We ran hybrid DFT (HSE06) on half-Heusler PtSnTi and found that its theoretical least direct gap is 2.17 eV.